An O atom (bonded to 1 In and 2 Ga; 2.70 Å from the defect) at an O vacancy holding two H (charge 0; as two H on metals; the missing O was bonded to 2 In and 2 Ga; nearest metals In at 1.9 Å, Ga at 2.1 Å, In at 2.1 Å, Ga at 2.9 Å and Ga at 3.4 Å) in amorphous indium-gallium oxide (2:1 In:Ga) was studied in r²SCAN (remark: such values missed their lab check; a learned potential made the glass; includes a lasting rearrangement of the glass), where its oxygen-17 quadrupolar coupling C_Q equals -4.59 MHz and its asymmetry parameter η of the electric field gradient tensor equals 0.89.

An O atom (bonded to 2 In and 2 Zn; 2.81 Å from the defect) at an O vacancy with one H 3.9 Å away (charge -1; as H on metal; the missing O was bonded to 1 In and 3 Zn; the metals nearest to the vacant site are In at 1.7 Å, Zn at 1.8 Å, In at 2.4 Å, In at 2.5 Å and Zn at 3.2 Å) in amorphous indium-zinc oxide (1:2 In:Zn) was studied in LAK on r2SCAN geometries (remark: such values missed their lab check; a learned potential made the glass; it may ionize in a larger cell; metals trap two of the electrons, and in HSE06 such forms are almost never as stable as charge +1; includes a lasting rearrangement of the glass), where its oxygen-17 quadrupolar coupling C_Q equals 3.24 MHz.